Computed values

At the DFT-HSE06 level, an O vacancy near the interface of amorphous Al2O3 on β-Ga2O3(-201) (3.3 Å into the β-Ga2O3 from interface 1, at a site bonded to 3 Ga) (remark: one site in one model; a metastable level; this method missed its lab check) shows a vertical level above valence band of β-Ga2O3 (charge +1 to +2) of 1.31 eV, a Franck-Condon relaxation energy in charge state +2 after the vertical transition from +1 of 1.95 eV and a ΔQ between the relaxed geometries of charge states +2 and +1 of 10.2 amu^½ Å.
According to rev-vdW-DF2//r2SCAN+rVV10, the ligand transfer F* + HCOOH → HCOO* + HF, which hands HCOO to a top In atom (originally bonded to 3 O and 3 F) on fluorinated bixbyite In2O3(111), with 3.4 F per nm² (1.78 nm² cell) (remark: not checked against measurements; the reagent may bind far more strongly at the surface's O) has an initial-state adsorption energy E_ads (negative values indicate binding) of -0.76 eV.
At the optB88-vdW//rev-vdW-DF2 level, the reaction MoO2(acac)2* → MoO2(CH3C(O)CHC(CH2)O)(acac)* + H* on Mo(321) precovered with 5.4 Al per nm² (1.67 nm² cell, acac: acetylacetonate) (remark: the same calculation in rev-vdW-DF2 missed its lab check on clean surfaces' barriers) shows an intrinsic activation energy of the surface step, from the adsorbed reactant of 0.19 eV and a transition-state energy referenced to the vapour-phase reactant of -5.96 eV.
According to DFT-r2SCAN, Ca on Ga's site next to Cl on O's site in β-Ga2O3 [C2/m] (charge 0, on the Ga site with 6 O at 1.94 to 2.07 Å and the O site with 3 Ga at 1.84 to 1.94 Å, atom: Ga with 3 O at 1.80 to 1.82 Å and 1 Cl at 2.24 Å, 2.2 Å from the defect) has a QTAIM atomic charge of Ga in the ground state of 1.86 e and a change in Ga Bader charge relative to the perfect crystal of -0.05 e.